chalcopyrite CuAlTe2(110) deposited on tetragonal CuGaTe2(110), coincidence cell 3 by r2SCAN+rVV10 (remark: this method missed its lab check) → band offset VBM(CuAlTe2) − VBM(CuGaTe2) -0.22 eV, band offset CBM(CuAlTe2) − CBM(CuGaTe2) 0.73 eV
cubic CdS(110) deposited on rhombohedral AlF3(10-14) by r2SCAN+rVV10 with HSE06 band edges → band offset VBM(CdS) − VBM(AlF3) 5.38 eV, band offset CBM(CdS) − CBM(AlF3) -3.26 eV
C2/m As2Te3(001) on P-4m2 Si3Ge(110) [diamond structure (100)] by r2SCAN+rVV10 with HSE06 band edges → band offset VBM(As2Te3) − VBM(Si3Ge) 0.45 eV, band offset CBM(As2Te3) − CBM(Si3Ge) 0.29 eV
tetragonal Bi2O2Se(112) deposited on tetragonal BaO2(110) by r2SCAN+rVV10 with HSE06 band edges → band offset VBM(Bi2O2Se) − VBM(BaO2) 0.53 eV
tetragonal Ga2AsP(100) [zincblende (110)] deposited on tetragonal Pb2ZrTiO6(110) [perovskite (100)] by r2SCAN+rVV10 with HSE06 band edges → band offset VBM(Ga2AsP) − VBM(Pb2ZrTiO6) 1.86 eV
cubic Si(110) deposited on monoclinic ZrSe3(001) by r2SCAN+rVV10 with HSE06 band edges → band offset VBM(Si) − VBM(ZrSe3) 0.17 eV, band offset CBM(Si) − CBM(ZrSe3) 0.34 eV
P-4m2 AlInP2(100) [zincblende (110)] on F-43m ZnSe(110) by r2SCAN+rVV10 with HSE06 band edges → band offset VBM(AlInP2) − VBM(ZnSe) 0.39 eV, band offset CBM(AlInP2) − CBM(ZnSe) 0.23 eV
tetragonal CdZnTe2(100) [zincblende (110)] deposited on cubic GaSb(110) by r2SCAN+rVV10 with dielectric-dependent hybrid r2SCAN band edges (remark: not checked against measurements) → band offset VBM(CdZnTe2) − VBM(GaSb) -0.86 eV, band offset CBM(CdZnTe2) − CBM(GaSb) 0.37 eV